First-principles data

When adsorbed MoCl5 on the hydroxylated (-111) surface of monoclinic ZrO2, with 4.5 bridging OH groups per nm² (undissociated, 0.75 molecules/nm²) is calculated with r2SCAN+rVV10 (remark: a bond of the surface opens), the shortest bond from adsorbate Cl to surface Zr is 2.78 Å, the shortest bond from adsorbate Mo to surface O is 1.75 Å, the shortest hydrogen bond (O-H···Cl, from the surface's H to the acceptor) is 2.13 Å and the largest change in Mo-Cl bond length on adsorption is 0.265 Å.